{"formula": "clean Ir(111)", "case": "ordered monolayer of the carboxylic acid C12H22O2 (R-COOH → RCOO* + ½ H2, R = undec-10-enyl)", "xc": "rev-vdW-DF2", "remark": "this kind of calculation missed its lab check", "most favourable monolayer density in terms of energy per molecule (of 3.93, 4.49 and 5.24) [molecules/nm²]": 4.49}
{"formula": "adsorbate-free α-Al2O3(1-102)", "case": "ordered monolayer of the amine C4H11N (R-NH2 → RNH2*, R = butyl)", "xc": "BEEF-vdW on rev-vdW-DF2 geometries", "remark": "this kind of calculation missed its lab check", "packing density with the lower energy per molecule (2.74 vs. 4.11) [molecules/nm²]": 2.74}